First-principles data

We ran r²SCAN+rVV10 on wurtzite GaN with Be on 8.33% of the cation sites and Sn on 8.33% of the cation sites (stress-free, one quasi-random Ga40Be4Sn4N48 cell) and found that its effective coordination number of N is 3.9 and its mean N bond length is 1.941 Å. We ran transition-state theory on ωB97M(2)//PBE0-D3(BJ) on the gas-phase reaction SnCl3(NMe2) → SnHCl3 + MeN=CH2 (remark: not checked against measurements) and found that its common logarithm of the unimolecular rate coefficient in the high-pressure limit (s⁻¹), 200 °C is -14.7, its common logarithm of the unimolecular rate coefficient in the high-pressure limit (s⁻¹), 300 °C is -9.8 and its common logarithm of the unimolecular rate coefficient in the high-pressure limit (s⁻¹), 400 °C is -6.3. We ran transition-state theory on rev-vdW-DF2//r²SCAN+rVV10 on the reaction CH3* + H* → CH4(g) (recombinative desorption) at two neighbouring atoms of a step's edge (Ge-CH3 and Ge-H) on otherwise H-passivated Si(001)-2×1 surface with non-rebonded SB steps (4.73 nm² cell) (remark: r2SCAN+rVV10 missed its lab check on barriers; a spin crossing wasn't calculated; a state with two lone dangling bonds may have a lower, spin-polarized form) and found that its log10 of k in 1/s for the activated step at a temperature of 400 °C is -3.4, its log10 of k in 1/s for the activated step at a temperature of 600 °C is 0.4, its log10 of k in 1/s for the activated step at a temperature of 800 °C is 2.7 and its log10 of k in 1/s for the activated step at a temperature of 1000 °C is 4.4. When a surface O atom (bonded to H and 2 Zn; accepting an H bond from O; 0.3 Å above the adsorbate-free surface's top heavy atom) beside reacted HBr (split into Br (on Zn) and H (on O)) on hydroxylated wurtzite ZnO(0001), with 5.6 bridging OH per nm² (coverage 0.92 per nm²) is calculated with r²SCAN on r²SCAN+rVV10 geometries (remark: the slab has an unscreened polarization field; other products may be lower), the Q<sub>Bader</sub> of O (ground state) is -1.30 e and the Bader charge on O in the core-hole state, including the charge of the hole is -0.81 e. We ran scalar-relativistic LDA on an isolated neutral H–Cr atom pair (lowest electronic state found, head-on collision, by centre-of-mass energy) (remark: not checked against measurements) and found that its classical turning point at 1 eV is 1.084 Å, its classical turning point at 3 eV is 1.000 Å, its classical turning point at 10 eV is 0.833 Å, its classical turning point at 30 eV is 0.635 Å, its classical turning point at 100 eV is 0.4336 Å and its classical turning point at 300 eV is 0.2816 Å. When the reaction MoBr4* → MoBr3* + Br* on Mo(110) precovered with 5.3 I per nm² (1.12 nm² cell) is calculated with RPBE//rev-vdW-DF2 (remark: the barrier may be too high, as the path starts above the reactants' lowest state; the layer rearranges into a higher form than its reference, and a lower one may exist; the barrier may be too low, as DFT didn't follow the whole path), the transition-state energy relative to the gas-phase reactant is 0.74 eV. When an O atom (bonded to 2 In and 2 Ga; 3.60 Å from the defect) at an O vacancy holding two H (charge 0; as two H on metals; the missing O was bonded to 2 In, 1 Ga and 1 Zn; nearest metals Ga at 2.0 Å, In at 2.4 Å, Zn at 2.4 Å, In at 2.5 Å and In at 3.2 Å) in amorphous In-Ga-Zn oxide (In:Ga:Zn = 4:1:1) is calculated with LAK on r²SCAN geometries (remark: such values missed their lab check; a learned potential made the glass), the electric quadrupole coupling constant C_Q of the O-17 nucleus is 2.09 MHz. We ran ωB97M-V//ωB97X-D3(BJ) on the gas-phase dissociation Te(NH2)(NEtMe)⁻ → Te(NH2)⁻ + NEtMe (remark: not checked against measurements) and found that its reaction energy for dissociation at 0 K is 0.54 eV. When the reaction H2O* + I* → HI* + OH* on Si-terminated NiSi2(111) is calculated with rev-vdW-DF2 (remark: not checked against measurements), the reaction energy with each species adsorbed separately is 0.23 eV. We ran rev-vdW-DF2 on the reaction Ru(hfac)2(CO)2* → Ru(hfac)2(CO)* + CO* on Ru(0001) (hfac: hexafluoroacetylacetonate) and found that its transition-state Ru–C bond length for the bond being broken is 2.36 Å, its TS imaginary mode frequency with a frozen slab (absolute value) is 37 cm⁻¹, its net charge on the adsorbate at the saddle point (Bader partitioning) is -1.56 e and its ΔZPE‡ (forward) is 0.03 eV. We ran transition-state theory on r²SCAN+rVV10 (no better than guessing on published processes) on the initial uptake of (cyclopentadienyl)tris(dimethylamido)hafnium after the inhibitor trimethoxy(propyl)silane (100 Pa; a full layer wherever it stays) on bare W(110) as against amorphous SiO<sub>2</sub> with 4.1 × 10¹⁴ OH/cm² (precursor at 10 Pa) (remark: this method missed its lab check on sticking probabilities; first steps on ideal surfaces, not a film's selectivity; one patch of a glass that a learned potential made; the slab has a lower form; this approach missed its lab check on selectivity) and found that its log10 of the W(110)/SiO<sub>2</sub> uptake rate ratio at 150 °C is -18.9. When the reaction Si-N + H2O → Si-OH + H-N of one molecule with one Si-N bond in Si<sub>52</sub>N<sub>56</sub>H<sub>16</sub> model of Si-rich a-SiN:H with 13% hydrogen content (at one 1.81 Å bond picked for a low product, with the attacked Si bonded to 1 H, 2 N and 1 Si, and the leaving N to 3 Si at angles of 107° and 133° to the bond, at the transition state) is calculated with r²SCAN+rVV10 (remark: the glass is a bond-switching model), the partial charge of the attacked silicon from Bader analysis is 2.26 e, the atoms-in-molecules (AIM) net charge of the leaving nitrogen is -2.18 e, the Bader charge of the oxygen from the molecule is -1.37 e and the Bader charge on the transferred H atom is 0.59 e. We ran PBEsol on HSE06 geometries on a Cu substitutional on Ti (Cu<sub>Ti</sub>) in tetragonal strontium titanate (charge -2, spin 1/2, about C1 symmetry, nucleus: O with 1 Ti at 1.81 Å, 1 Cu at 2.10 Å and 4 Sr at 2.59 to 2.87 Å, 2.1 Å from the atom with the most spin, mean of 2 alike) (remark: some of the distortion may be the host's own) and found that its ¹⁷O Fermi contact term is -6.92 MHz, its ¹⁷O axial hyperfine parameter b with A∥ = a + 2b is -3.57 MHz, its C<sub>Q</sub>(¹⁷O) is -0.48 MHz and its atomic spin population (Voronoi partitioning) is 0.017 electrons. We ran r²SCAN ΔSCF on HSE06 geometries on an O atom (bonded to 2 Ga at 1.86 to 1.95 Å and 1 Zn at 2.02 Å; 6.8 Å into the amorphous InGa3Zn2O8 from the interface) in a stack of amorphous HfO<sub>2</sub> film on amorphous InGa<sub>3</sub>Zn<sub>2</sub>O<sub>8</sub> (remark: atoms' shifts narrowly missed their lab check; one small model of the interface) and found that its oxygen 1s binding energy minus its average over the interior of the amorphous InGa<sub>3</sub>Zn<sub>2</sub>O<sub>8</sub> layer is -0.20 eV. We ran r²SCAN on r²SCAN+rVV10 geometries on a Cl atom (in Cl2MoO; bonded to Mo, and to W of the surface) of the adsorbed product of the step MoO2Cl2 → MoOCl2* + O* on clean W(110) surface (coverage 0.88 per nm²) (remark: the product may have lower forms) and found that its Q<sub>Bader</sub> of Cl (ground state) is -0.64 e, its Bader charge on Cl in the core-hole state, including the charge of the hole is -0.07 e and its core-hole-induced increase in the adsorbate's Bader electron count (overestimates CT) is 0.63. When the C-As pair (C<sub>i</sub>–As<sub>Si</sub>) in 4H-silicon carbide (4H polytype, charge 0, spin 1/2, on the hexagonal site of Si, about Cs symmetry, nucleus: C with 4 Si at 1.85 to 1.89 Å, 3.72 Å from the atom with the most spin, mean of 2 alike) is calculated with PBEsol on HSE06 geometries, the isotropic ¹³C hyperfine coupling constant is 25.4 MHz, the axial component b of the carbon-13 hyperfine tensor (A∥ = a + 2b) is 2.43 MHz and the atomic spin population (Voronoi partitioning) is 0.026 electrons. We ran LDA on r²SCAN+rVV10 geometries on Y substituting for Hf paired with an O vacancy at the 180° domain wall on (100) in polar orthorhombic (Pca2₁) Hf<sub>0.5</sub>Zr<sub>0.5</sub>O<sub>2</sub> (with the tetragonal pattern kept and the polar layers in register, cations ordered in planes that alternate along c, charge +1, defect at (0, 0, 0) and (0.25, -0.25, -0.25) of the non-polar parent's cell, 3-fold O site, one defect per 51 Å² of wall) (remark: not checked against measurements; uncorrected for its images' field, which can attract the wall) and found that its abs(ΔE) between the two domains is 0.231 eV. We ran scalar-relativistic r²SCAN on an isolated neutral Hf–Pt atom pair (lowest electronic state found, the interaction energy over the bare nuclei's repulsion) (remark: not checked against measurements) and found that its screening function φ(0.45 Å) is 0.0413, its screening function φ(0.5 Å) is 0.0323, its screening function φ(0.6 Å) is 0.0196, its screening function φ(0.7 Å) is 0.0124, its screening function φ(0.8 Å) is 0.00803 and its screening function φ(0.9 Å) is 0.00526. We ran rev-vdW-DF2 on the band of the torsion of OH bonded to Hf (one mode per cell) at the reacting site before the step O-H* + HfCl4 → O-HfCl3* + HCl on hydroxylated m-HfO<sub>2</sub>(-111) with 2.3 terminal and 2.3 bridging OH groups per nm² (1.3 nm² cell) (remark: not checked against measurements) and found that its IR intensity per cell with the field normal to the surface is 24 km/mol. When an Au substitutional on In (Au<sub>In</sub>) in indium phosphide (neutral, 2 unpaired electrons) is calculated with PBEsol (partly with r²SCAN force constants) + T-matrix and Boltzmann transport (remark: the same calculation in r2SCAN missed its lab check; leaves out scattering by the defect's spin or reorientation; from a small supercell, whose images affect the defect strongly; sensitive to a small gap between the defect's levels), the defect concentration n<sub>d</sub> that lowers κ<sub>L</sub> by 10% at 300 K is 9e+17 cm⁻³ and the defect concentration n<sub>d</sub> that lowers κ<sub>L</sub> by 50% at 300 K is 1.8e+19 cm⁻³. When (cyclopentadienyl)tris(dimethylamido)hafnium adsorbed on a full inhibitor layer of methanesulfonic acid (bound by MeSO3H → CH3SO3* + ½ H2; 5.4 per nm²), less one molecule per cell, on clean Cu(111) surface (1.48 nm² cell, gas at 10 Pa) is calculated with transition-state theory on rev-vdW-DF2//r²SCAN+rVV10 (remark: not checked against measurements; the reference layer relaxed to a lower form; with estimated vibrations), the log10 of the equilibrium fractional coverage of the molecular (non-dissociated) precursor state at 250 °C, ignoring its reactions is -9.2. We ran r²SCAN on silicon [No. 227] (under a constant hydrostatic pressure of 4 GPa, in shear on (111) along [11-2], other stresses relaxed, stress and strain counted from the hydrostatic state) and found that its enthalpy change on shearing to 21% strain at constant pressure is 125.6 meV/atom, its enthalpy change on shearing to 24.5% strain at constant pressure is 160.9 meV/atom, its enthalpy change on shearing to 28% strain at constant pressure is 197.6 meV/atom, its enthalpy change on shearing to 31.5% strain at constant pressure is 235.5 meV/atom, its enthalpy change on shearing to 35% strain at constant pressure is 273.1 meV/atom and its enthalpy change on shearing to 38.5% strain at constant pressure is 310.8 meV/atom. We ran r²SCAN on a Co substitutional on Y (Co<sub>Y</sub>) in YAl<sub>3</sub>N<sub>4</sub> [No. 8] (an ordered alloy) and found that its distance between Co and its nearest neighbor N in the +2 charge state is 1.75 Å, its cobalt displacement from the lattice site in the +2 charge state is 0.02 Å, its distance between Co and its nearest neighbor N in the -1 charge state is 1.98 Å and its cobalt displacement from the lattice site in the -1 charge state is 0.07 Å. We ran r²SCAN on an O atom (bonded to 1 In, 1 Ga and 1 Zn at 1.82 to 2.15 Å) in InGaZnO<sub>4</sub> (amorphous, low density, 5.24 g/cm³) (defect-free, quenched sample 7) (remark: such values missed their lab check; a learned potential made the glass) and found that its electric quadrupole coupling constant C_Q of the O-17 nucleus is 5.24 MHz and its electric field gradient asymmetry parameter is 0.10.